{"compound": "LuAl(BO3)2", "space_group": "R-3", "system": "temperature: 300, grain: 20, mass of: Lu, mass: 45.0", "method": "Boltzmann equation in r²SCAN, with Lu's mass set to 45", "κ_l,avg (T = 300 K, grain size 20 nm, BTE/r2SCAN, mass of one species altered) [W/m·K]": 6.85}